First-principles data

According to r²SCAN, W on a Si site at the Σ5 (310)[001] symmetric tilt grain boundary of CaF2-type CoSi2 (most favorable segregation site, 1 solute per 0.89 nm²) has a minimum W-Si distance from the solute of 2.44 angstrom, a minimum W-Co distance from the solute of 2.56 angstrom, a W solute charge from Bader analysis of 0.50 e, a Hirshfeld spin moment of the W solute of 0.00 μB and a V_Vor(W solute) of 14.1 Å3.